Simulation summary

Task: estimate the ωB97M-V//ωB97X-D3(BJ) result for the gas-phase dissociation SeCl(OtBu)⁺ → Se(OtBu) + Cl⁺ (remark: not checked against measurements; the ion is at best metastable).
Answer: D(0 K) 7.24 eV

Q: What does ωB97M-V//ωB97X-D3(BJ) give for the gas-phase dissociation Zr(OMe)4(OMe2)⁻ (in loosely held pieces) → Zr(OMe)3(OMe2)⁻ (as loosely held pieces) + OCH3 (remark: not checked against measurements)?
A: The D(0 K) is 5.83 eV.